{"compound": "Ca2Sc2Sn2O", "space_group": "I4/mmm", "method": "r²SCAN", "net magnetic moment μ [μ_B/atom]": 0.00}